Calculated properties

formula	symmetry	theory	result
ZnMg$_2$La$_3$	No. 65	r²SCAN	E$_f$ -0.18 eV/atom
FeY$_4$Sb	No. 15	r²SCAN	mean Bader effective charge Q$_B$ of Y 1.12 e; mean Bader effective charge Q$_B$ of Fe -2.30 e; mean Bader effective charge Q$_B$ of Sb -2.17 e
NiP$_2$TeO$_8$	No. 2	r2SCAN+U	G 22.7 GPa; tensile modulus 50.5 GPa; Poisson ratio (ν) 0.11; crystallographic density D$_x$ 3.89 g/cm³; bulk modulus of elasticity 16.8 GPa; universal anisotropy index A^U 2.1
ReKO$_2$F$_4$	No. 113	r2SCAN+rVV10	m$_e$* in the ab plane 20 mₑ
Rh$_5$Ca$_2$B$_2$Sb	No. 127	r²SCAN	volume 14.6 Å3/atom
ZnWNbTi	No. 99	r²SCAN	average Bader volume of Ti 10.7 Å³; average Bader volume of Nb 15.6 Å³; average Bader volume of W 21.0 Å³; average Bader volume of Zn 17.2 Å³
AmCuRb2Cl6	C2/m	HSE	computed direct band gap 1.12 eV
BaIn2O4	P21/m	r²SCAN	n(Ba 5p) per atom summed over filled states 5.9; centroid of the occupied Ba 5p PDOS (E$_{VBM}$ = 0) -10.53 eV; n(In 5s) per atom summed over filled states 0.6; centroid of the occupied In 5s PDOS (E$_{VBM}$ = 0) -4.30 eV; n(In 5p) per atom summed over filled states 0.7; centroid of the occupied In 5p PDOS (E$_{VBM}$ = 0) -2.53 eV